Calculated properties

Within RPBE, the (0001) surface of Bi2Sn3Te6 [R-3m] is found to have an Ead of H using RPBE of 1.30 eV.
The (100) surface of tetragonal Gd₄SiS₃ [I4/mmm, #139] was studied in RPBE, where its Ead of H using RPBE equals 0.05 eV.
The (20-1) surface of AgHg2InS4 [Cm] was studied in RPBE (remark: relaxed again to a volume 10% larger than its try's), where its Ead of H using RPBE equals 0.46 eV.
The (110) surface of ε-Ti2N [P42/mnm] was studied in RPBE, where its Ead of H using RPBE equals -1.092 eV.
The (010) surface of orthorhombic CuMg₃Ca [Cmmm, #65] was studied in RPBE, where its Ead of H using RPBE equals -0.42 eV, its Ead of S using RPBE equals -2.75 eV and its RPBE adsorption energy difference E_ads(H) − E_ads(S) equals 2.33 eV.
Within RPBE, the (102) surface of tetragonal InCu₃Te₄ [P4̄m2, #115] (remark: relaxed again to a volume 9% larger than its try's) is found to have an Ead of H using RPBE of -0.19 eV.
The (10-11) surface of Ni3Se8 [R-3] was studied in RPBE, where its Ead of H using RPBE equals 0.05 eV, its Ead of O using RPBE equals 1.84 eV and its RPBE adsorption energy difference E_ads(H) − E_ads(O) equals -1.79 eV.
The (101) surface of L10 ZnPt [P4/mmm, #123] (slab: large) was studied in RPBE, where its Ead of H using RPBE equals -0.28 eV, its Ead of S using RPBE equals -0.899 eV and its RPBE adsorption energy difference E_ads(H) − E_ads(S) equals 0.62 eV.
The (0001) surface of rhombohedral AlZnSr₂ [R3m, #160] was studied in RPBE, where its Ead of H using RPBE equals -0.42 eV, its *NH₂ adsorption energy ΔE from RPBE equals -0.74 eV and its difference in adsorption energy (H minus NH₂) calculated with the RPBE functional equals 0.32 eV.
Within RPBE, the (101̄0) surface of hexagonal Al₃Cu₂Sr [P6/mmm, #191] is found to have an Ead of H using RPBE of -0.40 eV, a *OH adsorption energy ΔE from RPBE of -1.58 eV and a difference in adsorption energy (H minus OH) calculated with the RPBE functional of 1.18 eV.
Within RPBE, the (110) surface of Zn2Mn3O8 [P4332] (slab: large) is found to have an Ead of H using RPBE of -0.69 eV.
Within RPBE, the (010) surface of RaCoO2 [Cmcm] is found to have an Ead of H using RPBE of 0.18 eV, an Ead of O using RPBE of 0.97 eV and a RPBE adsorption energy difference E_ads(H) − E_ads(O) of -0.79 eV.